DFT results

* a-SiO₂/a-InGaZnO₄ interface with a nearby oxygen vacancy, site in the amorphous SiO₂ film, 5.6 Å off interface 2, CN = 2 (Si): HSE (remark: one site in one model; not converged with the cell's size; this method missed its lab check) effective correlation energy U (charge +1) -3.33 eV
* inward diffusion of F at the Al-terminated γ-TiAl(110) surface, indices of the four-atom cell, 1.5 F atoms/nm², from its most stable site up to 2.15 Å deep to that 2.15 to 5 Å deep: rev-vdW-DF2 (remark: not checked against measurements) overall barrier (without zero-point energy) 0.63 eV, zero-point correction to the barrier -0.01 eV, rate prefactor (300 °C) 5.7e+12 s⁻¹
* polar orthorhombic (Pca21) Hf0.5Zr0.5O2 with Se on 3.12% of the anion sites, zero stress, single Hf₁₆Zr₁₆O₆₂Se₂ SQS, single domain, axis 1 ∥ long axis, axis 3 ∥ P (fluorite reference): r²SCAN (remark: not checked against measurements) elastic constant C11 352 GPa, elastic constant C22 345 GPa, elastic constant C33 342 GPa, elastic constant C23 122 GPa, elastic constant C13 103 GPa, elastic constant C12 153 GPa
* h-BN (P63/mmc), Co on B's site: r²SCAN+rVV10 with HSE06 band edges (remark: less sure for a partly filled d or f shell; the host's gap may be too narrow; this method missed its lab check) transition level above valence band (+1/0) 1.59 eV, transition level below conduction band (+1/0) 3.92 eV, transition level above valence band (0/-1) 2.93 eV, transition level below conduction band (0/-1) 2.58 eV, transition level above valence band (-1/-2) 5.18 eV, transition level below conduction band (-1/-2) 0.33 eV
* B–Ca pair (neutral atoms, isolated), zero of energy at infinitely separated atoms, lowest electronic state obtained: scalar-relativistic PBE0 (remark: not checked against measurements) interaction energy (0.8 Å apart) 68.46 eV, interaction energy (0.9 Å apart) 41.73 eV, interaction energy (1 Å apart) 25.92 eV, interaction energy (1.1 Å apart) 16.65 eV, interaction energy (1.2 Å apart) 11.17 eV, interaction energy (1.3 Å apart) 7.773 eV
* bare Cu(111), reaction C6H9* + H2 → hexyne + H* at a full inhibitor layer of 3-hexyne (bound by hexyne → C6H9* + ½ H2; 2.7 per nm²), 1.48 nm² cell: optB88-vdW//r²SCAN+rVV10 (remark: r2SCAN+rVV10 missed its lab check on layers' densities and losses) reaction energy (from the separated reactants to the adsorbed products) -1.02 eV, reaction energy (from the separated reactants to the separated products) 0.27 eV, desorption energy of the gaseous product 1.30 eV
* gas-phase dissociative ionization e⁻ + CH2C≡CH → C2H + CH2⁺ + 2 e⁻, parent molecule: propargyl radical: r²SCAN-D4//ωB97X-D3(BJ) (remark: not checked against measurements) thermochemical threshold energy at 0 K 16.87 eV
* hydrogen-covered germanium (001) 2×1 surface, neutral P atom on Ge's site, cell cross-section 1.28 nm² parallel to the surface: RPBE//r²SCAN+rVV10 (remark: r2SCAN+rVV10 missed its lab check) segregation energy from the ninth atomic layer to the top atomic layer (negative if favourable) -0.21 eV, segregation energy from the ninth atomic layer to the second atomic layer (negative if favourable) -0.23 eV, segregation energy from the ninth atomic layer to the third atomic layer (between the dimer rows) (negative if favourable) 0.10 eV, segregation energy from the ninth atomic layer to the third atomic layer (under a dimer row) (negative if favourable) -0.26 eV, segregation energy from the ninth atomic layer to the fourth atomic layer (between the dimer rows) (negative if favourable) 0.02 eV, segregation energy from the ninth atomic layer to the fourth atomic layer (under a dimer row) (negative if favourable) -0.16 eV
* clean Ru(0001), reaction [CH3S]* + Ru(EtCp)2 → EtCp* + [CH3S]Ru(EtCp) (Ru(EtCp)2 = bis(ethylcyclopentadienyl)ruthenium) at a full inhibitor layer of methanethiol (bound by MeSH → CH3S* + ½ H2; 6.3 per nm²), 1.57 nm² supercell, gas pressure 10 Pa: transition-state theory on rev-vdW-DF2//r²SCAN+rVV10 (remark: not checked against measurements; from a constrained structure, not a true saddle; with estimated vibrations) log10 of the net rate per site in s⁻¹, ignoring competing reactions (150 °C) -48.5, log10 of the net rate per site in s⁻¹, ignoring competing reactions (250 °C) -39.6, log10 of the net rate per site in s⁻¹, ignoring competing reactions (350 °C) -33.4
* a-In–Ga–Zn–O with cation ratio In:Ga:Zn = 3:1:2, In atom (bonded to 6 O; 3.94 Å from the defect) at an O vacancy (charge +2; the missing O was bonded to 1 In and 2 Zn; nearest metals Zn at 2.2 Å, In at 2.6 Å, Zn at 2.9 Å, Zn at 3.2 Å and In at 3.2 Å): r²SCAN (remark: not checked against measurements; a learned potential made the glass; without the cell's charged background, about 0.2 eV higher per unit of positive charge; with the core hole its sign may differ) initial-state In 1s binding-energy shift (relative to its element's mean in the defect-free film) -0.61 eV, initial-state In 1s binding-energy shift (relative to the same atom without the defect) -0.26 eV
* vapor-phase abstraction reaction of WBr₅ with hydrogen atoms producing WBr₄ and HBr: ωB97X-D3(BJ) Hirshfeld charge on the W in the first product 0.36 e, H-Br distance (new bond in the second product) 1.42 Å, H-Br Mayer bond order (new bond in the second product) 0.99
* gas-phase reaction SnCl3(OSiH3) → SnCl2(OSiH3) + Cl: PBE0-D3(BJ) bond dissociation enthalpy at 298 K 346.5 kJ/mol, reaction entropy at 298 K and 1 bar 142 J/(mol K)
* MoNI on β-Mo₂N(001) with both Mo and N atoms in the terminating layer: rev-vdW-DF2 net Bader charge on the adsorbate -0.73 e, work function change on adsorption (one adsorbate per 1.08 nm²) 0.32 eV, highest harmonic wavenumber of the adsorbate 803 cm-1
* pristine C54 TiSi₂(001), surface Si atom (bonded to Si, and to 3 O of the adsorbate; 0.5 Å above the adsorbate-free surface's top heavy atom) beside reacted O3 (split into 3 × O (on Si and Ti)), adsorbed at an areal density of 0.64/nm²: PBEsol ΔSCF on r²SCAN+rVV10 geometries (remark: its lab check passed, but had no case like this; the thin slab distorts; the surface is metastable, as it has a lower form; other products may be lower) core-level Si 2p3/2 binding energy (from the Fermi level, calibrated to one measured line) 101.08 eV, core-level Si 2p3/2 binding-energy shift (relative to the substrate's own line) 1.92 eV
* AlN in non-crystalline form, one He atom, transition state at the bottleneck of one cell, ring of 4 Al and 4 N atoms, centered 1.82 Å from the nearest atom of the unperturbed glass, shortest He–Al distance 1.96 Å: r²SCAN+rVV10 (remark: a learned potential made the glass) harmonic wavenumber of the guest with the glass held still (highest mode) 970 cm-1, harmonic wavenumber of the guest with the glass held still (2nd highest mode) 540 cm-1
* reaction Ni(tmeda)Cl* → NiCl* + tmeda* on Ni-terminated δ-Ni2Si(100) (axes b < a < c), tmeda: tetramethylethylenediamine: optB88-vdW//rev-vdW-DF2 (remark: this method puts whole depositions too far uphill) reaction energy (each species adsorbed separately) -0.50 eV
* α-quartz SiO2(0001) with 9.7 geminal silanols per nm², then modified (added HCl: 4.2 per nm²), recoil ejection of H3O from the surface, kick along the outward normal to the group H3O as a whole, which has no covalent bonds to the surface and whose O is outermost, 1.44 nm² cell at 0 K: HSE06 on r²SCAN geometries (remark: not checked against measurements; it's an ion on the surface but leaves neutral, so this includes moving an electron) frozen-atom removal energy (to take neutral H3O far away with every atom frozen) 6.79 eV
* first intermediate in the aqueous cleavage of the Zr-N bond of Zr(OH)3-NH2 (a cluster model of the oxidised surface of a nitride of Zr) by HF2⁻, 3 further explicit waters, etchant at 1 mol/L, a path on which the metal first binds the new group; at this point: with the bond whole and a new group other than water on the metal: B3LYP-D4/C-PCM Zr-N distance (bond to the leaving group) 2.421 Å, Zr-F distance (new bond) 2.053 Å, angle between the new bond and the bond to the leaving group 79 degrees
* amorphous In-Ga-Zn oxide (In:Ga:Zn = 1:1:2), Zn atom (bonded to 4 O; 2.29 Å from the defect) at interstitial H (charge +1; as a hydroxyl; nearest metals Zn at 2.3 Å, Ga at 2.4 Å, Ga at 2.7 Å, Zn at 2.9 Å and Zn at 3.1 Å): HSE06 on r²SCAN geometries (remark: such values missed their lab check; a learned potential made the glass; includes a lasting rearrangement of the glass) quadrupole coupling C_Q of ⁶⁷Zn -18.1 MHz
* cristobalite-like germanium diselenide (I4̄2d), H_Se: DD-RSH-CAM distance from the H atom to its nearest neighbour, Ge (charge +1) 1.53 Å, displacement of the H atom from the lattice site (charge +1) 0.81 Å, distance from the H atom to its nearest neighbour, Ge (charge 0) 1.80 Å, displacement of the H atom from the lattice site (charge 0) 0.94 Å, distance from the H atom to its nearest neighbour, Ge (charge -1) 1.54 Å, displacement of the H atom from the lattice site (charge -1) 0.93 Å
* amorphous indium-gallium oxide (3:1 In:Ga), O atom (of a hydroxyl; neighbours Ga at 1.92 Å (which has 5 O), In at 2.14 Å (6 O), In at 2.25 Å (6 O); H at 1.021 Å; 1.02 Å from the defect) at interstitial H (charge +1; as a hydroxyl; nearest metals Ga at 2.4 Å, In at 2.5 Å, Ga at 2.5 Å, In at 2.5 Å and In at 2.6 Å): LAK on r²SCAN geometries (remark: such values missed their lab check; a learned potential made the glass; the structure isn't a minimum in HSE06) quadrupole coupling C_Q of ¹⁷O -4.14 MHz, field-gradient asymmetry η 0.14
* Si DB with three O nearest neighbours near the Si(001)/SiO₂ interface (model #3), 3.6 Å into the amorphous SiO2 from interface 2, total charge 0, reaction: Si• + HCl → Si-Cl + H: r²SCAN + harmonic transition-state theory (remark: one path at one site in one model; the released atom ends up bonded, not free; only H's modes are counted, with one too many at the saddle; no tunnelling; not checked against measurements) kinetic isotope effect on the forward rate, hydrogen over deuterium (at 125 °C) 0.7, kinetic isotope effect on the forward rate, hydrogen over deuterium (at 400 °C) 0.8
* hydroxylated m-HfO₂(1̄11) (2.3 terminal OH/nm², 2.3 bridging OH/nm², 2.3 H₂O/nm²), etch step *Hf + *OH + HF(g) + NH3(g) → *Hf-F + H2O(g) + NH3(g) (HF turning OH into H2O, with NH3 as the proton's relay), simulation cell with a 1.31 nm² cross-section parallel to the surface: RPBE//r²SCAN+rVV10 (remark: not checked against measurements; a better way to the gas may need less; a higher saddle may lie on the way; the saddle covers only a later part of the step) overall barrier (largest rise from any state to a later one, desorption included) 0.64 eV
* rutile stannic oxide, Rh_Sn, charge -1, atom: O with 2 Sn at 2.03 to 2.04 Å and 1 Rh at 2.05 Å, 2.1 Å from the defect: r²SCAN ΔSCF (remark: such values missed their lab check) core-level O 1s binding-energy shift (relative to the perfect crystal) -0.74 eV, initial-state part of the O 1s shift (relative to the perfect crystal) -0.55 eV, final-state (screening) part of the O 1s shift (relative to the perfect crystal) -0.19 eV
* a-In–Ga–Zn–O with cation ratio In:Ga:Zn = 2:1:1, O atom (bonded to 2 In and 1 Zn; 2.59 Å from the defect) at an O vacancy holding one H (charge +1; as H on metal; the missing O was bonded to 3 In and 1 Zn; nearest metals Zn at 1.9 Å, In at 2.2 Å, In at 2.4 Å, In at 2.6 Å and In at 3.5 Å): r²SCAN (remark: not checked against measurements; a learned potential made the glass; without the cell's charged background, about 0.2 eV higher per unit of positive charge; with the core hole its sign may differ) initial-state O 1s binding-energy shift (relative to its element's mean in the defect-free film) -0.03 eV, initial-state O 1s binding-energy shift (relative to the same atom without the defect) -0.01 eV
* gas-phase reaction Sc(N(CH3)2)3 → ScH(N(CH3)2)2 + CH3NCH2: ωB97M-V//PBE0-D3(BJ) (remark: this method missed its lab check on main-group barriers; the saddle lies below the separated products) activation enthalpy at 298 K (one step) 110.6 kJ/mol
* amorphous SiO₂ with a monoclinic HfO₂(001) overlayer, O atom (bonded to 2 Si at 1.63 Å with an angle of 135°; 4.8 Å from the defect's centre; 4.0 Å into the amorphous SiO2 from the interface) at an O vacancy (charge 0; 3.5 Å into the amorphous SiO2 from the interface) in a stack: r²SCAN ΔSCF on HSE06 geometries (remark: atoms' shifts narrowly missed their lab check; one small model of the interface; includes this model's interface dipole) core-level O 1s binding-energy shift (relative to the mean line inside the monoclinic HfO2 without the defect) 1.82 eV
* amorphous indium-zinc oxide (1:1 In:Zn), In atom (neighbours O at 2.01, 2.07, 2.10, 2.24 and 2.35 Å; nearest metal Zn at 2.99 Å), pristine, quenched model 2: HSE06 ΔSCF on r²SCAN geometries (remark: not checked against measurements; a learned potential made the glass) core-level In 3d binding-energy shift (relative to its element's mean in the defect-free film) 0.07 eV
* a-In–Ga–Zn–O with cation ratio In:Ga:Zn = 5:1:6, O atom (neighbours Zn at 1.90 Å (which has 4 O), Zn at 1.91 Å (4 O), Zn at 1.98 Å (4 O)), pristine, quenched model 3: r²SCAN (remark: not checked against measurements; a learned potential made the glass) initial-state O 1s binding-energy shift (relative to its element's mean in the defect-free film) 0.18 eV
* a-WO₃ with 4.1 OH/nm² (W native oxide model), reaction BuPO3H2 → PC4H11O3(H)* (in which the surface's O-H bond parts, with what it took from the surface in brackets; BuPO3H2 = butylphosphonic acid), 1.46 nm² supercell, gas pressure 10 Pa: transition-state theory on optB88-vdW//r²SCAN+rVV10 (remark: r2SCAN+rVV10 missed its lab check on sticking probabilities; no saddle was found; one patch of a glass that a learned potential made; the product can fall back, so it assumes a further step that takes 1 s) log10 of the net rate per site in s⁻¹, ignoring competing reactions (150 °C) 4.2, log10 of the net rate per site in s⁻¹, ignoring competing reactions (250 °C) 0.5, log10 of the net rate per site in s⁻¹, ignoring competing reactions (350 °C) -2.2, log10 of the net rate per site in s⁻¹, ignoring competing reactions (450 °C) -4.3
* Si(111) covered with hydrogen except at the reacting site, band of the scissor of PH2 bonded to Si (one mode per cell) at the reacting site after the step PH3(g) → PH2* + H* (at two neighbouring top atoms (bare Si and bare Si)), cell covering 1.2 square nanometres: rev-vdW-DF2 (remark: the product may have lower forms) harmonic wavenumber 1044 cm-1
* HfZrO4 (Pc), Al on Hf's site, polar orthorhombic phase, Hf and Zr in alternate (001) planes, charge 0, spin 1/2, about C1 symmetry, nucleus: O with 1 Hf at 2.02 Å and 2 Zr at 2.02 to 2.12 Å, 2.81 Å from the atom with the most spin: r²SCAN on HSE06 geometries (remark: a lower, rearranged state exists) quadrupole coupling eQVzz/h of ¹⁷O -1.06 MHz, net spin on the atom (in its Voronoi cell) 0.017 electrons